Computed values

When BiGaSe3 (P2_1/m) is calculated with PBEsol+D3(BJ), the calculated bandgap energy is 0.42 eV. We ran BLYP on PtN2 (platinum dinitride) (Pa-3) and found that its calculated largest energy gap near the Fermi level is 1.539 eV and its calculated E_gap (HOMO-LUMO) is 1.539 eV. When the point defect Cl(F) in CsReF6 (R-3) (substitution level 1/18) is calculated with PBEsol, the lattice parameter a is 8.144 Å, the lattice parameter c is 8.241 Å, the average nearest-neighbor distance at the doped site is 2.289 Å and the volume change per atom is 5.350 %. We ran HSE12s on ordered MgSe0.8Te0.2(100) (I-4m2) (film 8.6 angstroms in thickness) and found that its VBM depth below vacuum is 6.12 eV.